Simulation summary

trigonal CdAs2O6 (P-31m) was studied in PBEsol, where its enthalpy of formation equals -1.3 eV atom⁻¹.

Within LAK, ScCuSn (P63mc) (remark: doubtful: it includes the strain energy of another functional's geometry) is found to have an enthalpy of formation of -0.5 eV atom⁻¹.

hexagonal TiW3C4 (P-6m2) was studied in HSE06 (remark: doubtful: it includes the strain energy of another functional's geometry), where its enthalpy of formation equals -0.2 eV atom⁻¹.

Within HSE06, La2In3AgS8 (Imm2) is found to have an enthalpy of formation of -1.2 eV atom⁻¹.

tetragonal Ru6WTi (P4/mmm) was studied in LDA (remark: doubtful: it includes the strain energy of another functional's geometry), where its enthalpy of formation equals -0.1 eV atom⁻¹.

LaAu2Cd2 (I4/mmm) was studied in PBEsol, where its enthalpy of formation equals -0.5 eV atom⁻¹.

Within r2SCAN, tetragonal Al2Cu3 (I4/mmm) is found to have an enthalpy of formation of -0.2 eV atom⁻¹. In experiments on Al2Cu3 (phase not stated), the formation enthalpy is -26.2 kcal/mol, or -0.227 eV/atom (298 K).

Within vdW-DF3-opt1, monoclinic PbCa2SrTeSe3 (Pm) is found to have an enthalpy of formation of -1.6 eV atom⁻¹.

Li2CaCd2Te4 (C2/m) was studied in r2SCAN, where its enthalpy of formation equals -1.0 eV atom⁻¹.

monoclinic InAg2Zr (P2/m) was studied in BEEF-vdW, where its enthalpy of formation equals 0.0 eV atom⁻¹.

Sn2GeSi (C2/m) was studied in HSE06, where its enthalpy of formation equals 0.1 eV atom⁻¹.

tetragonal IrLaP (I41md) was studied in PBEsol, where its enthalpy of formation equals -1.2 eV atom⁻¹.

cubic ZrMgF6 (Fm-3m) was studied in r2SCAN, where its enthalpy of formation equals -4.0 eV atom⁻¹.

Within r2SCAN, Sc3NiAl5 (P-62m) is found to have an enthalpy of formation of -0.6 eV atom⁻¹.

Within LDA, tetragonal CuBa2O2F2 (I4/mmm) is found to have an enthalpy of formation of -3.0 eV atom⁻¹.

KPt2Se3 (R-3m) was studied in r2SCAN, where its enthalpy of formation equals -0.8 eV atom⁻¹.